Calculated properties

Crystal, Space group, System, Functional, Remark, Result
amorphous indium gallium zinc oxide with an atomic ratio of In:Ga:Zn = 2:1:2, -, "O atom (bonded to 4 In at 2.19 to 2.41 Å), defect-free, melt-quenched sample 5", HSE06 on r2SCAN geometries, such values missed their lab check; a learned potential made the glass, C_Q (e²qQ/h) of ¹⁷O -2.78 MHz
the third intermediate in the aqueous cleavage of the Si-O bond of SiF3-OSn(OH)3 (a cluster model of a silicate of Sn) by HF with H3O⁺, -, "3 further explicit waters, etchant at 1 mol/L, its parts already together, associative path; at this point: adduct", ωB97M-V/SMD//B3LYP-D4, -, WBI of the Si–O bond to the leaving group 0.44; IAO charge on the central Si atom 2.00 e; leaving-oxygen IAO charge -0.83 e
"a-SiO2 surface, OH coverage 4.1 nm⁻²", -, "reaction O-H* + O-Mn(EtCp)* → (O)2Mn* + EtCpH (later ligand exchange; following O-H* + Mn(EtCp)2 → O-Mn(EtCp)* + EtCpH; the grafted Mn is bonded to one O and one OH of the surface), periodic surface cell, 1.45 nm²", rev-vdW-DF2//r2SCAN+rVV10, r2SCAN+rVV10 missed its lab check on barriers; one patch of a glass that a learned potential made; the reference surface isn't in its lowest form, "activation barrier relative to the start of the reaction pathway 0.33 eV; Ea,rev (from adsorbed products) 0.63 eV; overall energy barrier including desorption (largest rise from any state to a later one) 1.18 eV"
"aqueous conversion of [Sr(C2H4NO2)(OH)(H2O)6] (distorted dodecahedral, singlet, ligand bound by 1 carboxyl O) to [Sr(C2H4NO2)(OH)(H2O)4] (capped octahedral, singlet, ligand bound by 1 amine N and 1 carboxyl O)", -, "balanced by liquid water; ligand, in any protonation state: glycinate", ωB97M-V/SMD//B3LYP-D4 with no outer waters, not checked against measurements, ΔG°(25 °C) -0.8 kJ/mol
baddeleyite-type HfO2, -, "(N(O)–Ta(Hf)) defect complex, charge +1, spin 1/2, on the O site with 3 Hf at a mean 2.08 Å, about C1 symmetry, nucleus: O with 3 Hf at 2.03 to 2.16 Å, 2.8 Å from the atom with the most spin", r2SCAN on HSE06 geometries, this charge is never the stable one, ¹⁷O CQ 0.78 MHz; Voronoi atomic spin population ρ 0.032 electrons
amorphous In-Zn oxide (In:Zn = 1:2), -, "O atom (bonded to 2 In and 2 Zn; to 3 In and 1 Zn without the defect; 2.25 Å from the defect) at an O vacancy holding one H (charge +1; as H on metal; the missing O was bonded to 1 In and 3 Zn; nearest metals Zn at 1.7 Å, Zn at 2.0 Å, Zn at 2.3 Å, In at 2.8 Å and In at 3.1 Å)", LAK on r2SCAN geometries, "such values missed their lab check; a learned potential made the glass; includes a lasting rearrangement of the glass; the sign means little, as η is near 1", C_Q (e²qQ/h) of ¹⁷O -2.12 MHz
intact Si–O bond close to the SiO2/polar-face GaN interface, -, "1.3 Å into the amorphous SiO2 from interface 1, the Ga face, (0001), of GaN against SiO2, total charge 0, reaction: Si-O + NH3 → Si-NH2 + H-O", r2SCAN, one path at one site in one model; not checked against measurements, barrier for the forward reaction 3.36 eV; reverse activation energy 2.99 eV; energy of reaction (final minus initial state) 0.37 eV
amorphous indium gallium zinc oxide with an atomic ratio of In:Ga:Zn = 2:3:1, -, "Ga atom (bonded to 4 O; 3.59 Å from the defect) at an O vacancy holding one H (charge -1; as H on metal; the missing O was bonded to 2 In and 2 Ga; nearest metals In at 1.6 Å, In at 2.1 Å, Ga at 2.2 Å, Ga at 2.3 Å and Zn at 3.4 Å)", r2SCAN, "not checked against measurements; a learned potential made the glass; metals trap two of the electrons, and in HSE06 such forms are almost never as stable as charge +1; without the cell's charged background, about 0.2 eV higher per unit of positive charge; with the core hole its sign may differ", "ΔEB(Ga 1s, initial state) with respect to the pristine-film Ga average 0.29 eV; ΔEB(Ga 1s, initial state) with respect to the same site in the defect-free cell -0.05 eV"
Si, Fd-3m, "brittle cleavage on a (111) plane containing an interstitial hydrogen layer, hydrogen sheet concentration 3.9/nm², equivalent to 1 in every 2 primitive planar cells, neutral supercell, to be split at an interlayer distance of 2.36 Å, H in the still intact crystal", r2SCAN, estimated from the stress that remains, sheet-normal dilatation 0.37 angstrom
amorphous Al2O3 surface at a coverage of 7.2 F atoms per nm², -, "surface O atom (bonded to Al, and to C of the adsorbate; 2.0 Å below the adsorbate-free surface's top heavy atom) beside reacted CF2 (split into CF (on Al and O) and F (on Al)), adsorbed at a surface density of 0.90 × 10¹⁴ per cm²", r2SCAN ΔSCF on r2SCAN+rVV10 geometries, "its lab check passed, but had no case like this; one small patch, and a learned potential made the glass; the surface is metastable, as it has a lower form; other products may be lower", "O 1s core ionization energy (relative to the vacuum level of the surface with no adsorbate, calibrated using one experimental peak) 540.11 eV; O 1s binding energy shift relative to the substrate peak 2.39 eV; initial-state component of the O 1s binding energy shift with respect to the substrate line 1.76 eV; O 1s final-state shift vs. the substrate line 0.63 eV"
boron at the (110) twist boundary (Σ3) of bcc tungsten, -, "interstitial, 4.69 solute atoms/nm²", PBEsol + Landauer transport, the same calculation in r2SCAN missed its lab check on pure metals' clean boundaries; the functionals differ widely on the added resistance; may not be converged, solute-induced increase in specific grain boundary resistance 0.22 fΩ m²; specific resistance 1.57 fΩ m²; average probability of electron reflection 58.2 %; Landauer conductance per unit area 0.3707 ×10¹⁵ S/m²
a-Ga2O3, -, "O atom (neighbours Ga at 1.79 Å (which has 4 O), Ga at 1.84 Å (4 O)), non-defective cell, melt-quench realization 6, spectrum broadened by 1 eV, photon energies calibrated using the experimental ZnO peak", LAK with a full core hole on r2SCAN geometries, not checked against measurements; a learned potential made the glass, "O K-edge XANES peak height (absolute cross section, peak 1 of 2) 0.98 Mb; X-ray absorption cross-section σ at the 2nd of 2 O K-edge peaks 0.53 Mb"
adatom-bearing Ni(111), -, "reaction Ni* + PF3(g) → Ni(PF3)(g) at the added Ni atom (originally bonded to 3 Ni), 1.30 nm^2 surface supercell", RPBE//r2SCAN+rVV10, not checked against measurements, energy of the overall reaction per atom removed 1.36 eV
H interstitial near where HfO2 meets the (0001) face of GaN, -, "0.1 Å into the GaN from interface 2, the N face, (000-1), of GaN against HfO2, bonded to 1 N at charge +1, bonded to 2 Hf at charge -1, Fermi level at the VBM of GaN, against H2 molecules", r2SCAN, one site in one model; not checked against measurements, defect formation energy in charge state +1 -2.04 eV; defect formation energy in charge state -1 2.49 eV
the Σ35 (513)[11-2] symmetric tilt grain boundary in fcc Cu, -, "pulled along its normal at 0 K with the lateral lattice held, 40-site bicrystal 4.4 Å across at its narrowest with boundaries 12 Å apart", RPBE, not checked against measurements; the boundary rearranged before its highest stress, "(σ_max − σ_max,bulk)/σ_max,bulk, bulk pulled the same way in its primitive cell -17.4 %"
"CH3OH(ads) → CH3O(ads) + H(ads) on Ru(10-15) with 1.2 nm⁻² of preadsorbed 2,3-dimethylbutadiene", -, "1.69 nm² cell, dmbd: 2,3-dimethylbutadiene", rev-vdW-DF2, this method missed its lab check on clean surfaces' barriers, barrier height from the adsorbed reactant to the transition state 0.42 eV; reverse barrier referenced to the products adsorbed separately 1.38 eV
amorphous InGaO_x (In/Ga = 1/1), -, "O atom (bonded to 1 In and 2 Ga; 2.06 Å from the defect) at an O vacancy (charge +2; the missing O was bonded to 1 In and 2 Ga; nearest metals Ga at 1.8 Å, In at 1.9 Å, Ga at 2.9 Å, Ga at 3.2 Å and In at 3.7 Å)", r2SCAN, "not checked against measurements; a learned potential made the glass; without the cell's charged background, about 0.2 eV higher per unit of positive charge; with the core hole its sign may differ", "ΔEB(O 1s, initial state) with respect to the pristine-film O average 0.21 eV; ΔEB(O 1s, initial state) with respect to the same site in the defect-free cell 0.62 eV"
conversion of Ru(cyclo[CCHCHCHCHCH])* to Ru* and cyclo[CCHCHCHCHCH]* on RuAl(110) with both Al and Ru in the terminating layer, -, -, optB88-vdW//rev-vdW-DF2, "the same calculation in rev-vdW-DF2 missed its lab check; an adsorbate's ring lies on the surface, and has nearly left its metal; the saddle has no imaginary mode on a rigid slab", barrier height from the adsorbed reactant to the transition state 1.44 eV
gaseous Mo(iPrCp)H, -, name: hydrido(isopropylcyclopentadienyl)molybdenum, G0W0@ωB97X-D3(BJ)//ωB97X-D3(BJ), not checked against measurements; a ground state's spin is unsure, "binding energy of occupied level 13, counted from the highest, with levels of like energy grouped 13.2 eV; binding energy of occupied level 14, counted from the highest, with levels of like energy grouped 13.3 eV; binding energy of occupied level 15, counted from the highest, with levels of like energy grouped 13.8 eV; binding energy of occupied level 16, counted from the highest, with levels of like energy grouped 14.1 eV; binding energy of occupied level 17, counted from the highest, with levels of like energy grouped 14.7 eV; binding energy of occupied level 18, counted from the highest, with levels of like energy grouped 15.0 eV"
low-density amorphous InGaZnO4 (5.53 g/cm³), -, "O atom (neighbours Ga at 1.86 Å (which has 4 O), Zn at 1.86 Å (4 O), Ga at 1.90 Å (4 O)), non-defective cell, melt-quench realization 6, spectrum broadened by 1 eV, photon energies calibrated using the experimental ZnO peak", r2SCAN with half a core hole, such values missed their lab check; a learned potential made the glass, "O K-edge absorption onset at a cross section of 0.25 Mb 532.47 eV; O K-edge XAS intensity-weighted average energy (IWAE, 528–548 eV) 539.21 eV; energy position of peak 1 of 3 in the O K-edge X-ray absorption near-edge structure 534.5 eV; O K-edge absorption peak energy (2nd of 3 peaks) 537.6 eV; O K-edge XANES peak position (peak 3 of 3) 546.9 eV"
HfZrO4, P-1, "Cr(i) defect, ordered phase of the alloy", DD-RSH-CAM, a lower state may be missing; less sure for a partly filled d or f shell; this method missed its lab check, E(+/0) - E_VBM 5.60 eV; E_CBM - E(+/0) 0.93 eV; E(0/-) - E_VBM 6.09 eV; E_CBM - E(0/-) 0.44 eV
C, Fd-3m, "Al on C's site next to Si on C's site, charge +1", r2SCAN, such values missed their lab check; one k-point can split like atoms by about 0.3 eV, "initial-state chemical shift of the C 1s binding energy with respect to the defect-free host, averaged over 2 atoms located 1.7 Å from the center of the defect 0.04 eV; initial-state C 1s core-level binding energy shift relative to the pristine crystal for an atom 1.8 Å from the defect center 0.02 eV; initial-state chemical shift of the C 1s binding energy with respect to the defect-free host, averaged over 3 atoms located 2.5 Å from the center of the defect -0.65 eV; initial-state ΔEB(C 1s) w.r.t. perfect crystal (avg. of 2 atoms at r = 2.6 Å from defect center, lower-valued of 2 site types at this r) 0.67 eV; C 1s BE(defective) − BE(pristine), initial state only, 2-atom mean for the higher-valued of 2 kinds of site at 2.6 Å from the defect centre 2.11 eV; initial-state C 1s core-level binding energy shift relative to the pristine crystal for an atom 2.7 Å from the defect center 2.10 eV"
the reaction Ir(EtCp)(chd)* → Ir(chd)* + (EtCp)* on Ir(211) precovered with 5.5 H per nm², -, "1.82 nm² cell, chd: 1,3-cyclohexadiene", rev-vdW-DF2, "this method missed its lab check on clean surfaces' barriers; an adsorbate's ring lies on the surface, and has nearly left its metal", barrier height from the adsorbed reactant to the transition state 0.17 eV
wurtzite AlN, -, "(Zr(Al)–v(Al)) defect complex, charge +1, spin 3/2, about Cs symmetry, nucleus: Al with 4 N at 1.87 to 1.88 Å, 1.87 Å from the atom with the most spin, mean of 2 alike", HSE06, the ground state is unsure, Voronoi atomic spin population ρ 0.000 electrons; atomic s spin population ρs (PAW sphere) -0.003 electrons; Np↑ − Np↓ in the atom's PAW sphere -0.005 electrons; d-projected spin magnetization within the atom's PAW sphere 0.005 electrons
"GaN(10-10) terminated by one OH per top Ga and one H per top N, after OH→Cl substitution of 1.0 per nm²", -, "reaction OH(surface) + HCl(g) → Cl(surface) + H2O(g), 0.99 nm^2 surface supercell", RPBE//r2SCAN+rVV10, not checked against measurements, average reaction energy from zero to this coverage -0.45 eV
amorphous indium gallium zinc oxide with an atomic ratio of In:Ga:Zn = 3:2:1, -, "O atom (neighbours Ga at 1.81 Å (which has 4 O), Zn at 1.94 Å (3 O), In at 2.09 Å (5 O); 2.86 Å from the defect) at an O vacancy (charge 0; the missing O was bonded to 1 Ga and 3 Zn; nearest metals Zn at 1.6 Å, Ga at 1.7 Å, Zn at 2.3 Å, Zn at 2.5 Å and In at 3.2 Å)", r2SCAN ΔSCF, not checked against measurements; a learned potential made the glass, O 1s XPS binding energy shift vs. the mean over O atoms in the defect-free film 0.15 eV
intact Ge-Si bond near the SiO2/Ge interface on the (001) face, -, "z = 0.2 Å into a-SiO2 (z = 0 at interface 2), bonding neighbors: 2 Ge, 1 O, 1 Si", TASK, one site in one model; one charge is only metastable; includes a wider rearrangement of the stack; the defect moves or rebonds away from this site; not converged with the cell's size; the same calculation in HSE06 missed its lab check, "Et − Ev (+2/+1), Ge -0.42 eV"
diamond-cubic Ge, Fd-3m, "vacancy of Ge next to interstitial F, in its lowest form at each charge", HSE06, -, "defect level E(+1/0) − Ev, hydrostatic strain with ΔV/V₀ = -1.5% 0.101 eV; defect level E(+1/0) − Ev, hydrostatic strain with ΔV/V₀ = +1.5% 0.127 eV; ε(+1/0) − E_VBM for the lowest-energy orientation under [110] uniaxial stress at -1% strain 0.007 eV; ε(+1/0) − E_VBM for the lowest-energy orientation under [110] uniaxial stress at +1% strain 0.078 eV"
Rh(111) with no preadsorbed species, -, "band of the C-H stretch of CH bonded to two C and Rh (the higher in wavenumber of 2 such; 4 modes per cell) at the reacting site before the step C5H5* + H* → CpH (earlier: CpH dissociates at a bond to H), supercell cross-section 1.0 nm²", PBEsol, -, avg. bond length (stretching bonds) 1.095 angstrom
interstitial N at the Σ5 (310)[001] symmetric tilt grain boundary in bcc Mo, -, "one N atom per 0.31 nm² of boundary, pulled along its normal at 0 K with the lateral lattice held, 52-site bicrystal 5.2 Å across at its narrowest with boundaries 13 Å apart, strain counted from the clean bicrystal's length, tension positive", PBEsol, -, tensile stress at 0% strain -3.0 GPa; tensile stress at 3% strain 9.5 GPa; tensile stress at 6% strain 19.2 GPa
*SiF2I → *SiFI + *F on the Si/Ti-terminated Ti5Si3(0001) facet, -, -, harmonic transition-state theory on optB88-vdW//rev-vdW-DF2, "the same calculation in rev-vdW-DF2 missed its lab check on barriers; the program warned about an electronic state; the barrier may be too low, as DFT didn't follow the whole path", "log10(kf/s⁻¹) at 200 °C 7.8; log10(kf/s⁻¹) at 300 °C 8.7; log10(kf/s⁻¹) at 400 °C 9.3; log10(k_rev/s⁻¹) at 300 °C, per site at unit coverages -0.6"
HfSiO4 (amorphous), -, "reaction Si-O + HCl → Si-Cl + H-O of one molecule with one Si-O bond, minimum over the sampled bonds of this type", r2SCAN on r2SCAN+rVV10 geometries, the same calculation in r2SCAN+rVV10 missed its lab check on reaction energies; a learned potential made the glass; the search is unsure in glasses with a metal; the attacked bond doesn't fully break, E(product) − E(empty glass) − E(free molecule) -0.30 eV